formula; space group; theory; magnetic moment per atom [μB/atom]
Ta₃In; Pm3̄n, cubic; r²SCAN+rVV10; 0.00
KCu2AsS3; P-1; r2SCAN; 0.00